{"formula": "dried a-SiO2 surface (strained, exposed Si, 1.4 free OH nm⁻²)", "case": "band of the rock of CH3 bonded to Si (the 3rd highest in wavenumber of 3 such; one mode per cell) at the reacting site after the step O-H* + SiMe3(NMe2) → O-SiMe3* + HNMe2, cell covering 1.5 square nanometres", "xc": "r²SCAN+rVV10", "remark": "not checked against measurements; one small patch, and a learned potential made the glass; the product may have lower forms", "I_IR per cell (E ⊥ surface) [km/mol]": 0.7}
{"formula": "otherwise H-covered Si(001)-2×1", "case": "band of the rock of GeH2 bonded to two Ge (mixed with the rock of GeH3 bonded to Ge; one mode per cell) at the reacting site after the step Ge2H6(g) → Ge2H5* + H* (at the two atoms of one dimer (bare Ge and bare Ge)), 2.4 nm² cell", "xc": "DFT (PBEsol)", "remark": "not checked against measurements; the product may have lower forms", "I_IR per cell (E ⊥ surface) [km/mol]": 0.8}